First-principles data

Calculations on Co2Ni2SiGe (P3m1) (at 2.5 GPa) with r²SCAN (remark: doubtful) yield a net spin moment of 0.31 Bohr magnetons per atom. With GGA-PBEsol, we obtain for orthorhombic Fe$_{6}$Co$_{5}$Ni (Cmmm) (+1% biaxial strain in (001), no Poisson relaxation) a net spin moment of 2.15 Bohr magnetons per atom. Calculations on Mo2V2S7Se (Pm) (-3% uniaxial strain along [001]) with r²SCAN+rVV10 yield a net spin moment of 0.15 Bohr magnetons per atom. With LDA, we obtain for trigonal LaTiO$_{3}$ (P3m1) a net spin moment of 0.17 Bohr magnetons per atom. Measurements on LaTiO3 (phase not stated) find a saturation moment per atom of 0.0014 μB (polycrystal, 4.2 K, weak ferromagnet, approximate value).